Formula	Space group	Theory	Enthalpy of formation [eV atom⁻¹]
TiCu2As2	P-3m1	r²SCAN+rVV10	-0.42
LuRuAl	Pnma, No. 62	r²SCAN	-0.63
Ba₃AlO₃NHF	Pnma, No. 62	r²SCAN+rVV10	-2.65
Ga₅AlSb₅As	Pmm2, No. 25	r²SCAN+rVV10	-0.24
V₃Ni₉Cu₃Zn	P2₁/m, No. 11	r²SCAN	-0.16
YBi15O24	Pm	r²SCAN	-1.42
Ru₃Al₂Ge₂	I4/mmm, No. 139	r²SCAN	-0.49
Sr8Hf3Ge5O24	I41/a	r²SCAN	-2.92